First-principles data

We ran DD-PBE0 on HSE06 geometries on the Ti<sub>Hf</sub>-O<sub>i</sub> associate in m-HfO<sub>2</sub> (charge -1, spin 1/2, about C1 symmetry, nucleus: Hf with 8 O at 2.06 to 2.31 Å, 2.18 Å from the atom with the most spin) (remark: this charge is never the stable one) and found that its Voronoi atomic spin population ρ is -0.012 electrons. When the Si<sub>C</sub>-Ti<sub>Si</sub> associate in 4H-SiC (4H polytype, charge +3, spin 1/2, on the quasi-cubic site of C and the quasi-cubic site of Si, about Cs symmetry, nucleus: Ti with 2 Si at 2.25 to 2.29 Å and 4 C at 2.33 to 2.63 Å, part of the defect and with the most spin) is calculated with DFT-HSE06 (remark: the ground state is unsure), the Voronoi atomic spin population ρ is 0.593 electrons, the net s-electron spin within the atom's projector augmented-wave sphere is 0.005 electrons, the l = 1 component of the spin population in the atom's PAW sphere is 0.017 electrons and the d-projected spin magnetization within the atom's PAW sphere is 0.492 electrons.